First-principles data

Task: estimate the PBE+D3(BJ) result for BeZnSeTe (space group Pmm2, No. 25).
Answer: atomic volume 22.2 Å3/atom

Q: What does LDA give for Zr3In2Ga3 (space group P-6m2, No. 187)?
A: The atomic volume is 19.5 Å3/atom.

Q: What does PBE give for Hf3Zr2N5 (space group R-3m, No. 166) (-2% equibiaxial strain in (0001))?
A: The atomic volume is 11.6 Å3/atom.

Q: What does PBE give for Zr2AlS3 (space group P-3m1) (at 0.5 GPa)?
A: The atomic volume is 18.2 Å3/atom.

Q: What does PBE+D3(BJ) give for SnGeSSe3 (space group Pm) (+1.6% biaxial strain in the (001) plane)?
A: The atomic volume is 23.2 Å3/atom.

Task: estimate the PBEsol result for HfTiS4 (space group Cmmm, No. 65).
Answer: atomic volume 20.5 Å3/atom

Q: What does PBEsol give for MnNi2Si (space group Fm-3m)?
A: The atomic volume is 11.1 Å3/atom.

Q: What does r²SCAN give for K2SnGeCl6 (space group Pm, No. 6)?
A: The atomic volume is 30.1 Å3/atom.